crystal	symmetry	case	theory	remark	result
Si–N bond-breaking reaction of the SiCN model cluster Si(CH₃)₂(NH₂)-NHSiH₃ with HO₂⁻ (O–O bond retained) in water	-	3 additional explicit waters, etchant concentration 1 mol/L, associative mechanism, alternative to the lowest-energy path located	LC-ωPBE-D3(BJ)/SMD//B3LYP-D4	this method missed its lab check; ωB97M-V's Si-N barriers are far below those from measured etch rates	Gibbs energy barrier at 25 °C (largest rise from the reactants or any minimum reached first) 84.6 kJ/mol
W(001)/o-Hf₀.₅Zr₀.₅O₂/W(001) capacitor with an excess of 6.0 O/nm²	-	O atom (bonded to 1 Si at 1.70 Å, 2 Hf at 2.19 to 2.28 Å and 1 Zr at 2.33 Å; bonded to the added Si; 4.4 Å into the orthorhombic Hf0.5Zr0.5O2 from the electrode's outer plane that the polarization points towards) at Si on Zr's site (3.5 Å into the orthorhombic Hf0.5Zr0.5O2 from the electrode's outer plane that the polarization points towards) in a stack	PBEsol ΔSCF on r2SCAN geometries	atoms' shifts narrowly missed their lab check; one small model of the interface; the stack has a lower, rebuilt form; atoms move off their sites; the oxide's binding energies are probably too high	core-level O 1s binding energy (from the Fermi level, calibrated to one measured line) 532.47 eV
HCO adsorbed on Al/Co-terminated CoAl(110) precovered with 3.3 Al(CH3) per nm²	-	0.91 nm² cell	rev-vdW-DF2	-	net Bader charge on the adsorbate -1.11 e; work function change on adsorption -0.06 eV; highest harmonic wavenumber of the adsorbate 2875 cm-1
cubic LiF	Fm-3m, No. 225	tensile loading in the [111] direction, uniaxial stress state	DFT-PBEsol	past the first instability in r2SCAN	true tensile stress (at 32.5% tensile strain) 32.7 GPa; true tensile stress (at 35% tensile strain) 33.7 GPa; true tensile stress (at 37.5% tensile strain) 34.5 GPa; true tensile stress (at 40% tensile strain) 35.2 GPa; true tensile stress (at 42.5% tensile strain) 35.6 GPa; true tensile stress (at 45% tensile strain) 35.9 GPa